DFT results

InN (F-43m), at 2.5 GPa
functional: r2SCANh
calculated smallest direct gap: 0.538 eV
measured: InN (zincblende, F-43m) at ambient pressure: band gap = 0.61 eV (direct)

potassium sodium yttrium iodide (K2NaYI6) (R3)
functional: DD-RSH-CAM
calculated smallest direct gap: 5.940 eV